Calculated properties

According to GGA-PBE, Al2Sc3N5 in R-3m (ε_biax = +2.4% in the (0001) plane) has a hole eff. mass (directional harmonic avg.) of 0.443 m_0, a strain energy of 18.02 meV per atom and an average in-plane normal stress (+ tensile, − compressive) of 11.39 GPa.